First-principles data

Al2PAs (Pmn21) / DFT-PBEsol / maximum first-shell Al–neighbour separation r_max 2.453 Å
MgInAlO4 (Imma), -1% uniaxial strain along [001] / DFT-PBEsol / maximum first-shell Al–neighbour separation r_max 1.995 Å / mean transverse strain ε_trans 0.386 %
ScGa2AlO6 (Cm), +4.5% biaxial strain in the (001) plane / DFT (LDA) / maximum first-shell Al–neighbour separation r_max 2.090 Å / out-of-plane strain normal to (001) -2.516 %
Mn2AlSb (P21), +1% uniaxial strain along [001] / DFT-PBE / maximum first-shell Al–neighbour separation r_max 3.137 Å / mean transverse strain ε_trans -0.248 %
La2AlInGeSi (Imm2), -0.75% uniaxial strain along [100] / DFT-PBEsol / maximum first-shell Al–neighbour separation r_max 2.441 Å / mean transverse strain ε_trans 0.239 %
LaAlO3 (Imma), at 1.5 GPa / DFT-PBEsol / maximum first-shell Al–neighbour separation r_max 1.894 Å / relative volume change -0.746 %
BaIn2Al2 (Imm2), +1.2% biaxial strain in the (001) plane / DFT-PBEsol / maximum first-shell Al–neighbour separation r_max 2.882 Å / out-of-plane strain normal to (001) -0.851 %
CoCuAl5 (Cm), +1% biaxial strain in the (010) plane / DFT-PBEsol / maximum first-shell Al–neighbour separation r_max 3.105 Å / out-of-plane strain normal to (010) -0.998 %
θ-Al2O3, +1.5% uniaxial strain along [010] / DFT-PBE / maximum first-shell Al–neighbour separation r_max 2.042 Å / mean transverse strain ε_trans -0.335 %
Zn2Al5 (C2/m), -3% biaxial strain in the (001) plane / DFT (r2SCAN) / maximum first-shell Al–neighbour separation r_max 2.884 Å / out-of-plane strain normal to (001) 4.620 %
AlInGa4P4As2 (Cm), +1% biaxial strain in the (100) plane / DFT-PBEsol / maximum first-shell Al–neighbour separation r_max 2.447 Å / out-of-plane strain normal to (100) -0.495 %
AlGaB2N4 (Amm2), +1% uniaxial strain along [001] / DFT-PBEsol / maximum first-shell Al–neighbour separation r_max 1.858 Å / mean transverse strain ε_trans -0.284 %
Ga2AlAs3 (Imm2), -0.75% biaxial strain in the (001) plane / DFT (r2SCAN) / maximum first-shell Al–neighbour separation r_max 2.451 Å / out-of-plane strain normal to (001) 0.663 %
NiAlF5 (C2/m), +0.8% biaxial strain in the (001) plane / DFT-PBEsol / maximum first-shell Al–neighbour separation r_max 1.855 Å / out-of-plane strain normal to (001) -0.161 %
YScAl2N4 (Cmmm) / DFT-PBE / maximum first-shell Al–neighbour separation r_max 2.238 Å
Cu3Al (Pmmn) / DFT (r2SCAN) / maximum first-shell Al–neighbour separation r_max 2.587 Å